First-principles data

r2SCAN run on (110)-oriented Cl1 Na1 O32 Sc7 V7 surface (space group Fmm2, No. 42) finished: E_surf = 2.2 J/m^2
r2SCAN run on (101̄4)-oriented B2 Be3 N2 O3 surface (space group R3m, No. 160) finished: E_surf = 2.2 J/m^2
r2SCAN+rVV10 run on Cs2TlAgCl6 (space group Fm-3m), (311) surface finished: E_surf = 0.3 J/m^2
r2SCAN run on LiCu2AsS4 (space group I-4), (213) surface (remark: may be polar) finished: E_surf = 0.5 J/m^2
r2SCAN run on BaAl2Ge2 (space group Pnma), (100) surface finished: E_surf = 0.8 J/m^2
r2SCAN run on (211)-oriented Ba1 K1 Mo1 O6 Sc1 surface (space group P4₂/mmc, No. 131) finished: E_surf = 1.1 J/m^2
r2SCAN+D4 run on BiGeSe2I (space group C2/m), (10-1) surface finished: E_surf = 0.2 J/m^2
r2SCAN+rVV10 run on (0001)-oriented As4 C16 Hf15 Ti4 surface (space group P3̄m1, No. 164) finished: E_surf = 0.1 J/m^2
r2SCAN run on (001)-oriented Ca7 O48 Pt1 Ta16 surface (space group I4/mmm, No. 139) (remark: may be polar) finished: E_surf = 1.5 J/m^2
PBEsol run on Na7O2(PO4) (space group Cm), (11-1) surface finished: E_surf = 0.4 J/m^2
r2SCAN+rVV10 run on (001)-oriented K1 Li2 Sb1 Te4 surface (space group I4̄2m, No. 121) (remark: may be polar) finished: E_surf = 0.4 J/m^2
r2SCAN run on (111)-oriented Cu1 Fe1 Pd6 surface (space group Fm3̄m, No. 225) finished: E_surf = 1.5 J/m^2